Simulation summary

Tantalum incorporated on the scandium sublattice in C-type Sc2O3 (Wyckoff position 24d, coordinated by 6 O at an average distance of 2.12 Å) was studied in r2SCAN with HSE06 band edges (remark: spin-orbit coupling matters here, and is left out; less sure for a partly filled d or f shell; the host's gap may be too narrow), where its acceptor ionization energy (0/-1) equals 4.98 eV and its (0/-1) level's depth below the conduction band minimum equals 0.72 eV.

Copper incorporated on the aluminum sublattice in rhombohedral perovskite AlLaO3 (M_tot = 1 μ_B at q = -1, M_tot = 0 μ_B at q = -2) was studied in HISS (remark: this method missed its lab check), where its (-1/-2) level relative to the valence band maximum equals 4.91 eV and its (-1/-2) level's depth below the conduction band minimum equals 1.25 eV.